Calculated properties

formula, space group, system, theory, remark, result
gas-phase dissociation TaF5(NCMe)⁻ → TaF4(NCMe) + F⁻, -, NCMe: acetonitrile, ωB97M-V//ωB97X-D3(BJ), not checked against measurements, ΔE_diss(0 K) 3.95 eV
underdense amorphous InGaZnO4 of density 5.53 g/cm³, -, "O atom (bonded to 2 In and 1 Ga; 3.03 Å from the defect) at an O vacancy holding two H (charge +2; as one H on metal and a hydroxyl; the missing O was bonded to 2 In, 1 Ga and 1 Zn; nearest metals Ga at 1.7 Å, Zn at 2.0 Å, In at 2.6 Å, In at 2.9 Å and Ga at 3.1 Å)", DFT-r2SCAN, "not checked against measurements; a learned potential made the glass; without the cell's charged background, about 0.2 eV higher per unit of positive charge; with the core hole its sign may differ", "O 1s binding energy shift without final-state effects, relative to the O average in the defect-free film 0.18 eV; change in the atom's initial-state O 1s binding energy on introducing the defect 0.28 eV"
Nb, Im-3m, "interstitial B, in the lowest form on its migration path", DFT-PBEsol, this method missed its lab check, defect relaxation volume 10.8 Å3
In in place of one Ti atom 1.0 Å below the Si-terminated C54-TiSi2(111) surface, -, "axes a < b < c, In relaxes off the site", RPBE on rescaled rev-vdW-DF2 geometries, the same calculation in rev-vdW-DF2 missed its lab check on pure metals; the clean surface is partly reconstructed, ΔE for host + InH3(g) → host with In in place of one Ti + 3/2 H2(g) + Ti(s) 0.30 eV; ΔE_seg (this site minus the equivalent site at 4.7 Å depth) -2.20 eV
aqueous species SnF(OH)4(H2O)⁻, -, "octahedral, S = 0", B3LYP-D4/C-PCM with no outer waters, -, O-H bond distance (most positive H) 0.972 angstrom; ZPVE 202.3 kJ/mol; tin coordination number (CN) 6
amorphous InGaZnO_x (In/Ga/Zn molar ratio 1/1/4), -, "O atom (bonded to 1 In, 1 Ga and 1 Zn; 3.54 Å from the defect) at an O vacancy holding one H (charge -1; as H on metal; the missing O was bonded to 1 Ga and 2 Zn; nearest metals Ga at 1.9 Å, Zn at 2.0 Å, Zn at 2.5 Å, Zn at 3.5 Å and Zn at 3.6 Å)", DFT-r2SCAN, "such values missed their lab check; a learned potential made the glass; metals trap two of the electrons, and in HSE06 such forms are almost never as stable as charge +1; includes a lasting rearrangement of the glass", ¹⁷O quadrupolar coupling constant C_Q 5.32 MHz; ηQ 0.41
β-Si3N4(0001) with 6.0 surface NH2 and 6.0 surface NH species per square nanometre, -, "reaction N-H* + Hf(MeCp)2Me(OMe) → N-Hf(MeCp)2(OMe)* + CH4 (first ligand exchange), in-plane supercell area 1.50 nm²", r2SCAN+rVV10, -, "ZPE contribution to the surface reaction barrier Ea, referenced to the adsorbed reactant -0.11 eV; ZPE(TS) − ZPE(separated reactants) -0.09 eV; ZPE shift of the initial-state adsorption energy (before reaction) 0.02 eV; zero-point energy correction to the reaction energy from the separated reactants to the separated products -0.05 eV"
cubic IrAl intermetallic, "Pm-3m, #221", "random substitution of iridium by aluminum, 6.1 defects per 100 lattice sites, i.e. 12% of the Ir sublattice", DFT-PBEsol, -, "root mean square deviation (RMSD) of atomic positions from the lattice sites 0.06 angstrom; largest principal strain against the perfect crystal at equal volume (in any cell, uncertain by up to 2 points) 0.6 %"